Computed values

Crystal  Space group  Theory  Result
AgInMo2O8  P-3m1  r2SCAN meta-GGA  c-axis hole mass m_h,c 15 mₑ
Fe3OF5  Pmn2_1  r2SCAN+U  hole effective mass along the a axis 3.4 mₑ
LiMg4Os2H13  P6_3/mmc  r2SCAN meta-GGA  m_h* (ab plane) 7.9 mₑ; c-axis hole mass m_h,c 10 mₑ
TlSmW2O8  C2/c  r2SCAN meta-GGA  hole effective mass along [010] 1.5 mₑ; effective mass of holes in a direction inclined at 6° to [10−1] 1.7 mₑ; effective mass of holes in a direction inclined at 19° to [101] 2.1 mₑ
K4Sr2SiP4  Cc  r2SCAN+rVV10  hole effective mass along [010] 2.8 mₑ; effective mass of holes at 7° to the c-axis 3.5 mₑ; hole effective mass at 7° from the a* axis 5.6 mₑ
YCrPoO6  P-31c  r2SCAN meta-GGA  m_h* (ab plane) 2.3 mₑ; c-axis hole mass m_h,c 7.3 mₑ
Mn3Fe4V6O24  P-1  r2SCAN+U  effective mass of holes in a direction inclined at 12° to [101] 8.8 mₑ; effective hole mass at 12 degrees from the direction perpendicular to the a–c plane 23 mₑ
K3IrF7  Cm  r2SCAN meta-GGA  hole effective mass along [010] 41 mₑ; effective mass of holes in a direction inclined at 2° to [10−1] 41 mₑ
RbLuSe4  P4/nbm  r2SCAN+rVV10  m_h* (ab plane) 0.30 mₑ
In(NO3)3·5H2O  C2/c  r2SCAN+rVV10  effective mass of holes in a direction inclined at 21° to [101] 17 mₑ; hole effective mass along [010] 27 mₑ
Cs2KRuO4  I-4  r2SCAN meta-GGA  m_h* (ab plane) 12 mₑ; c-axis hole mass m_h,c 27 mₑ
Cs3PdH7  P4/mbm  r2SCAN meta-GGA  m_h* (ab plane) 0.84 mₑ; c-axis hole mass m_h,c 0.79 mₑ